Calculated properties

| Formula | System | Functional | Remark | 0 K bond dissociation energy [eV] |
|---|---|---|---|---|
| gas-phase bond fission of ReO3F yielding ReO2F + O | - | CCSD(T)//ωB97X-D3(BJ) | not checked against measurements; some of this molecule's thresholds have a large triples correction | 5.86 |
| gas-phase bond fission of C2N2 yielding NCC + N | parent molecule: cyanogen | B2GP-PLYP-D3(BJ)//ωB97X-D3(BJ) | not checked against measurements | 8.73 |
| gas-phase bond fission of NH2I yielding NH2 + I | - | ωB97M-V//ωB97X-D3(BJ) | not checked against measurements | 1.76 |
| gas-phase dissociation GeH(OMe)2 → Ge(OMe)2 + H | - | ωB97M-V//ωB97X-D3(BJ) | not checked against measurements | 1.02 |
| gas-phase bond fission of GeO(OH) yielding Ge(OH) + O | - | r²SCAN-D4//ωB97X-D3(BJ) | not checked against measurements | 4.34 |
| gas-phase dissociation Al(CH2tBu)Cl2 → AlCl2 + CH2tBu | - | PBE0-D3(BJ)//ωB97X-D3(BJ) | not checked against measurements | 3.29 |
| gas-phase bond fission of SO(OH)2 yielding SO2(OH) + H | parent molecule: sulfurous acid | B2GP-PLYP-D3(BJ)//ωB97X-D3(BJ) | not checked against measurements | 3.61 |
| the gas-phase dissociation Ta(SiH3)Cl4 → Ta(SiH3)Cl3 + Cl | - | ωB97M-V//ωB97X-D3(BJ) | not checked against measurements | 3.80 |
| the gas-phase dissociation Ga(O)H → GaH + O | - | r²SCAN-D4//ωB97X-D3(BJ) | not checked against measurements | 4.56 |
| gas-phase dissociation Si(OH)3(OMe) → Si(OH)3 + OCH3 | - | B2GP-PLYP-D3(BJ)//ωB97X-D3(BJ) | not checked against measurements | 5.30 |
| the gas-phase dissociation CF3CHO → CF2CHO + F | parent molecule: trifluoroacetaldehyde | r²SCAN-D4//ωB97X-D3(BJ) | not checked against measurements | 4.58 |
| gas-phase dissociation Sn(allyl)Cl3 → SnCl3 + allyl | - | r²SCAN-D4//ωB97X-D3(BJ) | not checked against measurements | 1.89 |
| the gas-phase dissociation MeOCH2CH2OMe → CH2OMe + CH2OMe | parent molecule: 1,2-dimethoxyethane | CCSD(T)//ωB97X-D3(BJ) | not checked against measurements | 3.52 |
| gas-phase dissociation Mo(EtCp)2H → Mo(EtCp)2 + H | - | r²SCAN-D4//ωB97X-D3(BJ) | not checked against measurements | 2.67 |
| gas-phase dissociation AlH(nPr) → AlH + nPr | - | ωB97M-V//ωB97X-D3(BJ) | not checked against measurements | 1.62 |
| the gas-phase dissociation BMe(NEtMe) → BMe + NEtMe | - | B2GP-PLYP-D3(BJ)//ωB97X-D3(BJ) | not checked against measurements | 4.19 |